Computed values

CsCe₃Br₁₀ (cesium cerium bromide) in Fm3̄m, no. 225 | r2SCAN+U | ΔHf: -2.21 eV per atom
MnRuO3 in R-3 | hybrid DFT (HSE06) | ΔHf: -1.39 eV per atom